Simulation summary

compound & symmetry & theory & calculated band gap [eV] \\
\hline
LiAu3ZrTe4 & P-43m & HSE06 & 1.6 \\